Calculated properties

At the DFT-r2SCAN level, Pb substituting for Sn in SnGe5Si2 [Pmm2] (1 in 4) shows a substitution energy of 0.6 eV.

According to rVV10, Br substituting for Se (next to 2 In, 1 Sb and 1 Se) in InSbSe4 [P2/m] (1 in 16) has a substitution energy of -1.2 eV.

At the PET-MAD-S 1.6 (machine-learned potential) level, substitutional tantalum on the scandium site in Mg₂ScPd [Cmcm, orthorhombic] (sublattice concentration 1/6) shows a substitution energy of 2.1 eV.

At the DFT-PBEsol level, substitutional titanium on the chromium site in Hf₂CrSi₂ [P4/mbm, tetragonal] (sublattice concentration 1/6) shows a substitution energy of -0.7 eV.

At the DFT-PBEsol level, substitutional tellurium on the iodine site (5-fold site) in Ba₄PoI₄ [C2/m, monoclinic] (sublattice concentration 1/12) shows a substitution energy of -0.3 eV.

At the DFT-r2SCAN level, Cd substituting for Pd in Be12Pd [I4/mmm] (1 in 4) shows a substitution energy of 3.4 eV.

According to DFT-PBEsol, substitutional tantalum on the zirconium site in LaZrSi [P4/nmm, tetragonal] (sublattice concentration 1/8) has a substitution energy of 0.4 eV.

At the r2SCAN+SOC level, substitutional barium on the calcium site in CaTi₂O₄ [Cmcm, orthorhombic] (sublattice concentration 1/6) (remark: doubtful: it includes the strain energy of another functional's geometry) shows a substitution energy of 2.0 eV.

At the BEEF-vdW level, substitutional aluminum on the germanium site (4-fold site) in Ca₂Cu₄PtGe₃ [C222, orthorhombic] (sublattice concentration 1/9) shows a substitution energy of -0.6 eV.

At the MS0 level, Pb substituting for Ga in CaZn3Ga [I4mm] (1 in 5) (remark: doubtful: it includes the strain energy of another functional's geometry) shows a substitution energy of 0.4 eV.

According to DFT-r2SCAN, substitutional nickel on the rhodium site in ScRh₂CoB [P4/mmm, tetragonal] (sublattice concentration 1/12) has a substitution energy of 0.7 eV.

At the optB88-vdW level, substitutional zinc on the germanium site (next to 4 Ni, 4 Pd and 1 Ti) in TiPdNi₂Ge₂ [P4mm, tetragonal] (sublattice concentration 1/8) (remark: doubtful: it includes the strain energy of another functional's geometry) shows a substitution energy of 0.3 eV.

According to DFT-PBEsol, substitutional copper on the platinum site (site 1 of 4) in Pt₉Zn₂Sn [P4/mmm, tetragonal] (sublattice concentration 1/18) has a substitution energy of 0.1 eV.

At the MACE-MPA-0 (machine-learned potential) level, substitutional phosphorus on the arsenic site in Cu₅SnAs [P4/mmm, tetragonal] (sublattice concentration 1/4) (remark: doubtful: it relaxed to a cell whose proportions differ from the given one's by over 8%) shows a substitution energy of -0.4 eV.

At the SevenNet-l3i5 (machine-learned potential) level, substitutional vanadium on the germanium site in orthorhombic MgGeN₂ [Pna2₁, orthorhombic] (sublattice concentration 1/8) shows a substitution energy of -0.7 eV.

According to DFT-PBEsol, substitutional germanium on the selenium site in Ag₃NO₃Se [R3c, rhombohedral] (sublattice concentration 1/4) (remark: doubtful) has a substitution energy of -1.5 eV.

According to MS-PBEl, substitutional selenium on the zinc site in stannite-type Cu₂ZnSnS₄ (sublattice concentration 1/4) (remark: doubtful: it includes the strain energy of another functional's geometry) has a substitution energy of 3.3 eV.

According to PET-OMat-S (machine-learned potential), substitutional lead on the silicon site in tetragonal Pt₂Si (sublattice concentration 1/8) has a substitution energy of 3.0 eV.

At the PET-OMat-S (machine-learned potential) level, substitutional copper on the titanium site in L10 TiAl (sublattice concentration 1/16) shows a substitution energy of 0.7 eV.

At the DFT (LDA) level, substitutional selenium on the bromine site in TiOBr [Pmmn, orthorhombic] (sublattice concentration 1/8) (remark: doubtful: it includes the strain energy of another functional's geometry) shows a substitution energy of 1.4 eV.

According to DFT-HSE06, substitutional titanium on the scandium site in YSc₂InN [P2/m, monoclinic] (sublattice concentration 1/12) (remark: doubtful: it includes the strain energy of another functional's geometry) has a substitution energy of 1.0 eV.

According to HSE06+D3(BJ), substitutional bismuth on the tin site in ZrSnS₂Se₂ [P1̄, triclinic] (sublattice concentration 1/4) (remark: doubtful: it includes the strain energy of another functional's geometry) has a substitution energy of 1.0 eV.

At the DFT-r2SCAN level, substitutional titanium on the tantalum site in TaVAl₆ [P4/mmm, tetragonal] (sublattice concentration 1/4) shows a substitution energy of -0.3 eV.

According to SCAN, substitutional cadmium on the germanium site in MgGeP₂ [I4̄2d, tetragonal] (sublattice concentration 1/8) (remark: doubtful: it includes the strain energy of another functional's geometry) has a substitution energy of 2.1 eV.